Calculated properties

Formula & Space group & Case & experiment & Method & Remark & Result \\
\hline
Ca$_{4}$MgTeS$_{4}$ & Immm & - & - & optB88-vdW & - & atomic volume 23.9 A^3/atom \\
ZnSe & R$\bar{3}$m & - & ZnSe (zincblende, F-43m): hole mass = 0.6 m_e & DFT (LDA) & - & reciprocal of the direction-averaged inverse hole effective mass 0.344 m0 \\
Sr2Mn2SnO8 & C2/m & (110) surface, 10.4 Å film & - & HISS & - & computed energy gap 3.56 eV \\
RuPd3Ge4 & Pm & - & - & revTPSS & - & computed energy gap 0.00 eV \\
Cs$_{2}$AgRhF$_{6}$(110) & Fm$\bar{3}$m & 9.3 Å film & - & HSE12 & - & computed energy gap 3.62 eV \\
SrCu$_{4}$As$_{2}$ & P4$_{2}$/mnm & substitutional silver impurity at the copper site (Ag$_\text{Cu}$), 1 in 16 & - & HISS & - & mean density of states in a window of roughly ±0.4 eV centred on E$_{F}$ 0.112 states/eV per atom \\
ordered Sn$_{0.25}$Ge$_{0.375}$Si$_{0.375}$ & Amm2 & substitutional aluminum impurity at the tin site (Al$_\text{Sn}$), 1 in 8 & - & optB88-vdW & doubtful: it includes the strain energy of another functional's geometry & energy of substitution -0.20 eV \\
scheelite-type CaMoO$_{4}$ & - & substitutional zinc impurity at the molybdenum site (Zn$_\text{Mo}$), 1 in 4 & - & DFT-r2SCAN & doubtful & largest local spin magnetic moment μ$_{spin}$ 0.723 μ_B \\
cubic InN & - & substitutional selenium impurity at the nitrogen site (Se$_\text{N}$), 1 in 16 & - & DFT-r2SCAN & doubtful & energy of substitution -0.07 eV \\
Ta$_{3}$Mo$_{5}$ & Im$\bar{3}$m & neutral vacancy on the tantalum sublattice (V$_\text{Ta}$), 32-atom cell, Ta-rich & - & DFT-r2SCAN & - & formation enthalpy 4.99 eV \\
VTe$_{5}$ & Cmcm & - & - & r²SCAN+D3(BJ) & - & magnetization M 0.17 μ_B/atom \\
Sr$_{2}$CaAg$_{2}$Al$_{7}$ & C2/m & substitutional cadmium impurity at the aluminum site (Cd$_\text{Al}$) (6-fold site), 1 in 21 & - & DFT-r2SCAN & - & energy of substitution 0.17 eV \\